triclinic AlGa7O12 [P-1, triclinic], metal: Al, role: anode by hybrid DFT (HSE06) -> mean voltage with Al down to 0.05 V 1.00 V, capacity for Al down to 0.05 V 796 mAh/g, change of volume with Al down to 0.05 V 48 %